Computed values

crystal	symmetry	theory	lattice constant a [Å]	lattice constant b [Å]	lattice constant c [Å]	β of the conventional cell [°]
CoPt5Ge5	P2_1/m, #11	DFT (PBE)	6.297	3.631	15.83	94.30